HSE predicts that tetragonal Bi₃AgNi₄Ca₂ (P-4m2) has a volume per atom of 20.5 A^3/atom. MS1 predicts that Ti8Cr (I4/mmm) (remark: doubtful: it includes the strain energy of another functional's geometry) has a ΔHf of 0.15 eV/atom. LDA gives tetragonal NiTi₈ (I4/mmm) a mean density of states in a window of roughly ±0.2 eV centred on EF of 1.823 states/eV per atom. PBEsol+DMFT gives rhombohedral RhSrBr₆ (R-3m) a theoretical E_gap of 0.00 eV. r²SCAN predicts that rhombohedral Sn₂RbCsO₃ (R-3m) (+2.4% shear strain between [1-100] and [0001]) has an electron effective mass of 0.32 mₑ. SCAN predicts that orthorhombic AuBa (Pnma) (+1.5% uniaxial strain along [010]) has a mean density of states in a window of roughly ±0.2 eV centred on EF of 0.632 states/eV per atom. r²SCAN predicts that tetragonal BiSrCs (P4/nmm) has an electron effective mass of 0.19 mₑ. r2SCAN+rVV10 gives tetragonal Mn₃Co (P4/nmm) (remark: doubtful: the cells may be in different spin or electronic states, so their differences needn't come from the stated change) a mean density of states in a window of roughly ±0.2 eV centred on EF of 1.037 states/eV per atom and a spin polarisation near the Fermi level of -14.07 %. TPSSh predicts that AlIn3N4 (Amm2) has a theoretical min. direct gap of 1.045 eV. MACE-MPA-0 (machine-learned potential) predicts that tetragonal PtCr₇ (I4/mmm) has a volume per atom of 12.5 A^3/atom. PET-OMAD-S (machine-learned potential) gives Sr2Pd2Ag (P4/mbm) a lowest zone-center optical phonon frequency (negative if imaginary) of 44.98 cm-1. rVV10 gives triclinic C₇H₇BrO₄ (P-1) (remark: doubtful) a mh* (harmonic average over directions) of 4.129 mₑ.